Computed values

Calculations on NiMn2P3O9F3 in Cmc21 with r²SCAN+rVV10 yield a cell volume per atom of 12 Å³/atom.